Computed values

When the reaction CH3NCH2* → CH3NCH* + H* on Mo/N-terminated β-Mo2N(001) is calculated with optB88-vdW//rev-vdW-DF2 (remark: the same calculation in rev-vdW-DF2 missed its lab check), the forward activation barrier from the adsorbed reactant is 0.38 eV and the apparent activation energy relative to the gas-phase reactant is -2.06 eV.
We ran rev-vdW-DF2 on *Ti(NH)F₂ → *Ti(NH)F + *F on the N/Ti-terminated TiN(100) facet (remark: this method missed its lab check) and found that its forward activation barrier from the adsorbed reactant is 1.75 eV.
When dissociation of adsorbed SiFI₃ into adsorbed SiI₃ and an adsorbed F atom on Si-terminated PtSi(011) (axes b < a < c) is calculated with rev-vdW-DF2 (remark: this method missed its lab check; a pose with a barely broken bond is lower; the path may rise further; only an estimate, as no saddle converged; further bonds break past the saddle), the forward activation barrier from the adsorbed reactant is 0.13 eV.
When the reaction Hacac* → acac* + H* on Si-terminated MnP-type RhSi(011) (axes b < a < c) (Hacac: acetylacetone (enol), acac: acetylacetonate) is calculated with rev-vdW-DF2 (remark: this method missed its lab check; the barrier may be too low, as DFT didn't follow the whole path), the forward activation barrier from the adsorbed reactant is 0.42 eV and the apparent activation energy relative to the gas-phase reactant is -1.01 eV.
We ran RPBE//rev-vdW-DF2 on CH₃OH* → CH₃O* + H* on the Si-terminated Mo₅Si₃(110) surface and found that its forward activation barrier from the adsorbed reactant is 0.52 eV and its apparent activation energy relative to the gas-phase reactant is 0.58 eV.
We ran rev-vdW-DF2 on the reaction Co(CH3N(CH2)CH2CH2N(CH3)CH3)* → Co* + CH3N(CH2)CH2CH2N(CH3)CH3* on Co/Si-terminated CoSi(100) (remark: this method missed its lab check; DFT didn't follow the whole path) and found that its forward activation barrier from the adsorbed reactant is 2.07 eV.
We ran r2SCAN+rVV10//rev-vdW-DF2 on the reaction Al(N(CH3)2)(Cp)* → Al(N(CH3)2)* + (Cp)* on Al-terminated Al3Ta(110) (remark: the same calculation in rev-vdW-DF2 missed its lab check) and found that its forward activation barrier from the adsorbed reactant is 1.49 eV.
When SiH₃CH₃* → CH₃* + SiH₃* on Si-terminated IrSi(011) (b < a < c) is calculated with rev-vdW-DF2 (remark: this method missed its lab check; it probably has a faster way to split; further bonds break past the saddle), the forward activation barrier from the adsorbed reactant is 1.51 eV and the apparent activation energy relative to the gas-phase reactant is 1.12 eV.